DFT results

According to HSE06 (partly with r2SCAN force constants) + T-matrix and Boltzmann transport, Ti substituting for Ga (Ti_Ga) in beta-Ga₂O₃ (octahedral Ga site, +1 charge state, free-carrier scattering neglected, defect concentration 1×10²⁰ cm⁻³) (remark: the same calculation in r2SCAN missed its lab check on dopants that give free carriers; the defect's scattering is probably a little low; the change in the bonds probably reaches beyond the atoms calculated; the longest shear waves are probably too slow) has a mean phonon-defect scattering rate from the force-constant change alone (1 THz) of 0.061 ns⁻¹.
At the HSE06 (partly with r2SCAN force constants) + T-matrix and Boltzmann transport level, Ni substituting for Si (Ni_Si) in 3C-SiC (space group #216) (net charge +2 per defect, number density 1 x 10^20/cm^3, scattering by free charge carriers excluded) (remark: the same calculation in r2SCAN missed its lab check on dopants that give free carriers; the defect's scattering is probably a little low; from a small supercell, whose images affect the defect strongly) shows a mean phonon-defect scattering rate from the force-constant change alone (2 THz) of 0.16 ns⁻¹, a mean phonon-defect scattering rate from the force-constant change alone (3 THz) of 0.82 ns⁻¹, a mean phonon-defect scattering rate from the force-constant change alone (4 THz) of 2.6 ns⁻¹, a mean phonon-defect scattering rate from the force-constant change alone (6 THz) of 12 ns⁻¹, a mean phonon-defect scattering rate from the force-constant change alone (8 THz) of 84 ns⁻¹ and a mean phonon-defect scattering rate from the force-constant change alone (12 THz) of 70 ns⁻¹.
At the r2SCAN + T-matrix and Boltzmann transport level, La on In's site in bixbyite In2O3 (space group Ia-3) (C2-symmetric In site, neutral, 1e20 defects/cm³) (remark: this method missed its lab check) shows a mean phonon-defect scattering rate from the force-constant change alone (0.5 THz) of 0.021 ns⁻¹, a mean phonon-defect scattering rate from the force-constant change alone (1 THz) of 0.36 ns⁻¹, a mean phonon-defect scattering rate from the force-constant change alone (1.5 THz) of 2.6 ns⁻¹, a mean phonon-defect scattering rate from the force-constant change alone (2 THz) of 20 ns⁻¹, a mean phonon-defect scattering rate from the force-constant change alone (3 THz) of 40 ns⁻¹ and a mean phonon-defect scattering rate from the force-constant change alone (4 THz) of 26 ns⁻¹.